Simulation summary

Crystal; Case; Theory; Remark; Shift in adsorption energy vs. the clean surface (positive if weaker) [eV]
Al(CH3)3 on Mo(110) at an initial Cp coverage of 2.3 nm⁻²; simulation cell of 1.75 nm² in the surface plane; RPBE//rev-vdW-DF2; "the same calculation in rev-vdW-DF2 missed its lab check on clean surfaces; an adsorbed state may be short-lived; it may split as it lands; the clean surface's cell may differ in width"; 0.75
Ru(Me-amd)2(CO)2 adsorbed on Ru(10-15) precovered with 1.8 Me-amd per nm²; 1.69 nm² cell, Me-amd: N,N'-dimethylacetamidinate; optB88-vdW//rev-vdW-DF2; "the same calculation in rev-vdW-DF2 missed its lab check on clean surfaces; an adsorbed state may be short-lived; it binds differently on the clean surface"; 1.45
NH2NH adsorbed on Rh(111) precovered with 1.9 (MeCp) per nm²; 1.57 nm² cell; RPBE//rev-vdW-DF2; "the same calculation in rev-vdW-DF2 missed its lab check on clean surfaces; the clean surface's cell may differ in width"; 0.47
atomic iodine on Ir(111) at a preadsorbed hfac coverage of 1.9 nm⁻²; 1.61 nm² cell, hfac: hexafluoroacetylacetonate; rev-vdW-DF2; "this method missed its lab check on clean surfaces; the clean surface's cell may differ in width"; 0.10